half-Heusler TaFeSb, (111) biaxial strain, ε = +2.4%
functional: LDA
strain-induced change in total energy: 18.41 meV per atom
average in-plane stress (tensile positive): 7.356 GPa

monoclinic Ba2SrPbPt2O6 (Cm), (010) biaxial strain, ε = -1.6%
functional: PBEsol
strain-induced change in total energy: 5.499 meV per atom
average in-plane stress (tensile positive): -3.511 GPa

tetragonal V2Pt3Zn (P4/mmm), uniaxial strain ∥ [001]: -1.5%
functional: SevenNet-l3i5 (machine-learned potential)
strain-induced change in total energy: 1.425 meV per atom
stress along the uniaxial loading direction (positive for tension): -2.146 GPa

tetragonal SrLu2S2H4 (I4/mmm), uniaxial strain ∥ [100]: -0.5%
functional: r2SCAN
strain-induced change in total energy: 0.165 meV per atom
stress along the uniaxial loading direction (positive for tension): -0.736 GPa

monoclinic Sr3Ca3GeO8 (C2/m), +3% biaxial strain parallel to (001), zero out-of-plane strain
functional: PBEsol
strain-induced change in total energy: 19.89 meV per atom
average in-plane stress (tensile positive): 6.452 GPa

monoclinic Ba2Er2O5 (C2/m), +2.25% biaxial strain parallel to (010), zero out-of-plane strain
functional: PET-OMat-S+D3(BJ) (machine-learned potential)
strain-induced change in total energy: 11.03 meV per atom
average in-plane stress (tensile positive): 4.324 GPa

o-hafnium(IV) oxide (Pca21), (100) biaxial strain, ε = +1%
functional: PBEsol
strain-induced change in total energy: 2.991 meV per atom
average in-plane stress (tensile positive): 4.344 GPa

wurtzite carborundum, uniaxial strain ∥ [1-100]: +0.8%
functional: GFN1-xTB (tight binding)
strain-induced change in total energy: 0.790 meV per atom
stress along the uniaxial loading direction (positive for tension): 2.803 GPa

antifluorite dilithium telluride, (001) biaxial strain, ε = -1.5%
functional: r2SCAN
strain-induced change in total energy: 1.807 meV per atom
average in-plane stress (tensile positive): -0.852 GPa

rhombohedral KRhSe2 (R3m), +3% biaxial strain parallel to (0001), zero out-of-plane strain
functional: rev-vdW-DF2
strain-induced change in total energy: 18.44 meV per atom
average in-plane stress (tensile positive): 3.926 GPa

BiIn2SbTe6 (Pm), -1.5% biaxial strain in the (001) plane
functional: r2SCAN+D3(BJ)
strain-induced change in total energy: 3.549 meV per atom
average in-plane stress (tensile positive): -1.182 GPa

B5N4P (I-4), +2.4% uniaxial strain along [001]
functional: PBEsol
strain-induced change in total energy: 6.835 meV per atom
stress along the uniaxial loading direction (positive for tension): 13.50 GPa

trigonal Pt3CuAl2 (P3m1), (0001) biaxial strain, ε = +1.2%
functional: PET-MAD-S 1.6 (machine-learned potential)
strain-induced change in total energy: 3.678 meV per atom
average in-plane stress (tensile positive): 3.285 GPa

RbLi2SbBr6 (R-3), +0.8% biaxial strain in the (0001) plane
functional: PET-MAD-S 1.6 (machine-learned potential)
strain-induced change in total energy: 0.416 meV per atom
average in-plane stress (tensile positive): 0.246 GPa

chalcopyrite ZnSnN2 (I-42d), +1% biaxial strain in the (001) plane
functional: PET-MAD-S 1.6 (machine-learned potential)
strain-induced change in total energy: 1.331 meV per atom
average in-plane stress (tensile positive): 1.566 GPa

ZrAl3-type Pd3In (I4/mmm), uniaxial strain ∥ [001]: -1%
functional: PET-OMat-S (machine-learned potential)
strain-induced change in total energy: 0.284 meV per atom
stress along the uniaxial loading direction (positive for tension): -0.642 GPa

rhombohedral KNa2Au3P2 (R-3m), shear strain of +3% between the [1-100] and [0001] directions
functional: r2SCAN+SOC
strain-induced change in total energy: 1.168 meV per atom
shear stress τ: 0.543 GPa

zinc blende cadmium(II) selenide, uniaxial strain ∥ [111]: -2.4%
functional: PBEsol
strain-induced change in total energy: 3.135 meV per atom
stress along the uniaxial loading direction (positive for tension): -1.374 GPa

2H-tungsten(IV) selenide, +4.5% biaxial strain parallel to (0001), zero out-of-plane strain
functional: optB88-vdW
strain-induced change in total energy: 54.35 meV per atom
average in-plane stress (tensile positive): 8.236 GPa

trigonal yttrium oxyselenide (P-3m1), uniaxial strain ∥ [11-20]: -2%
functional: PBEsol
strain-induced change in total energy: 3.395 meV per atom
stress along the uniaxial loading direction (positive for tension): -3.167 GPa

Pd3Cu5 (Cmmm), +1.6% uniaxial strain along [001]
functional: SevenNet-0 (machine-learned potential)
strain-induced change in total energy: 0.854 meV per atom
stress along the uniaxial loading direction (positive for tension): 1.290 GPa

orthorhombic Ta3WCo2 (Fmm2), (001) biaxial strain, ε = -1.5%
functional: EAM (force field)
strain-induced change in total energy: 6.875 meV per atom
average in-plane stress (tensile positive): -4.893 GPa

CuAu-ordered copper indium disulfide, +3% biaxial strain parallel to (100), zero out-of-plane strain
functional: r2SCAN
strain-induced change in total energy: 18.98 meV per atom
average in-plane stress (tensile positive): 4.466 GPa

gold, uniaxial strain ∥ [110]: +2%
functional: vdW-DF3-opt2
remark: doubtful
strain-induced change in total energy: 1.359 meV per atom